When the recoil ejection of H2O from the surface of initially clean a-HfO$_2$ carrying 5.0 HBr per square nanometre (outward momentum normal to the surface imparted to the entire H$_2$O moiety, attached via 1 O–Hf bond with its O lying 3.60 Å beneath the topmost atom, 1.19 nm² simulation cell, 0 K) is calculated with HSE06 on r2SCAN geometries (remark: not checked against measurements; a learned potential made the glass), the unrelaxed binding energy of H$_2$O (cost of removal as a neutral unit, all atoms fixed) is 1.33 eV.
We ran HSE06 on r2SCAN geometries on the recoil ejection of F from the surface of H-passivated Si(111) (initially one H per top-layer Si) with HF added at a coverage of 1.7 nm⁻² (1.15 nm² slab at 0 K, F launched along the outward normal from 0.10 Å below the top atom, 1 bond to substrate Si) (remark: the same calculation in r2SCAN missed its lab check on differences between elements' cohesive energies) and found that its rigid dissociation energy for loss of neutral F (no atoms relaxed) is 6.44 eV.
When the recoil ejection of Br from the surface of (100) germanium substrate, originally bare with buckled dimers in a p(2×2) pattern, that has taken up 4.7 × 10¹⁴ HBr/cm² (bromine at the very top of the slab, attached through 1 Br–Ge bond, recoiling perpendicularly outward, 0 K, 1.28 nm² cell) is calculated with DFT-r2SCAN (remark: this method missed its lab check on differences between elements' cohesive energies), the rigid dissociation energy for loss of neutral Br (no atoms relaxed) is 3.30 eV.